First-principles data

A neutral P vacancy in Cs3Ag3P2 (R-3m) (32-atom cell, from the pure elements) was studied in r²SCAN+SOC (remark: doubtful: it includes the strain energy of another functional's geometry), where its energy of formation equals 2.81 eV.

tetragonal CaLa (P4/nmm, tetragonal) was studied in MS-B86bl (remark: doubtful: it includes the strain energy of another functional's geometry), where its ΔH_f equals 0.03 eV/atom.

cubic Nb₄SnSe₈ (F-43m, cubic) was studied in HSE06 (remark: doubtful: it includes the strain energy of another functional's geometry), where its ΔH_f equals -0.86 eV/atom.

P substituting for O in Ba2ZrSnO6 (Fm-3m) (1 in 24) was studied in r2SCAN, where its substitutional energy equals 7.98 eV.

A neutral vacant Ca site (11-fold site) in monoclinic Ca₃Mg₂Ga₄ (C2/m, monoclinic) (27-atom cell, from the pure elements) was studied in PET-MAD-S 1.6 (machine-learned potential), where its energy of formation equals 2.19 eV.

The (11-20) surface of Cd2Zn2S3Te (R3m) (6.1 Å film) was studied in N12-SX, where its calculated smallest direct gap equals 2.748 eV.

Within HSE06, the (100) surface plane of orthorhombic SrFe₂NAs (Cmcm, orthorhombic) (3.9 Å film) is found to have a density of electronic states g(E) within roughly 0.2 eV on either side of the Fermi level of 0.422 states/eV per atom.

The (010) surface plane of orthorhombic ScWO₄ (Cmmm, orthorhombic) (10.4 Å film) was studied in MS-PBEl, where its density of electronic states g(E) within roughly 0.2 eV on either side of the Fermi level equals 0.480 states/eV per atom.